According to HSE06 on r2SCAN geometries, an O atom (neighbours In at 2.17 Å (which has 6 O), In at 2.19 Å (5 O), In at 2.25 Å (5 O), In at 2.41 Å (6 O); 1.79 Å from the defect) at an O vacancy (charge +2; the missing O was bonded to 4 In; nearest metals In at 2.1 Å, In at 2.2 Å, In at 2.3 Å, In at 2.3 Å and In at 3.4 Å) in In-Zn-O in the amorphous phase (In:Zn at. ratio 5:1) (remark: such values missed their lab check; a learned potential made the glass; includes a lasting rearrangement of the glass) has a quadrupole coupling C_Q of ¹⁷O of -3.50 MHz and a field-gradient asymmetry η of 0.69. According to r2SCAN on r2SCAN+rVV10 geometries, a C atom (in C4H10AlO; bonded to H, O and 2 C) of reacted AlMe2(OiPr) (split into C4H10AlO (on Ni and Si) and CH3 (on Si)) on bare NiSi(010), in the setting Pnma, whose b is the shortest axis (coverage 0.44 per nm²) (remark: the thin slab distorts; the surface is metastable, as it has a lower form; other products may be lower) has a Bader charge of C (ground state) of 0.44 e, a Bader charge of C (with the core hole, counting its charge) of -0.62 e and an adsorbate's gain of Bader electrons with the core hole (which overstates the charge transfer) of 0.46.